An O atom (bonded to 2 In and 2 Zn at 1.89 to 2.38 Å) in low-density amorphous structure of InGaZnO4 at 5.53 grams per cubic centimetre (defect-free, quenched sample 1) was studied in r2SCAN (remark: such values missed their lab check; a learned potential made the glass; the sign means little, as η is near 1), where its ¹⁷O quadrupole coupling constant (C_Q) equals -2.09 MHz and its η (EFG) equals 0.95.